Simulation summary

compound & symmetry & theory & volume [Å³ per atom] \\
\hline
LaPt4Tl & P63mc & r2SCAN & 19 \\
HfMn$_{3}$SrN$_{5}$ & #59 & r2SCAN & 13 \\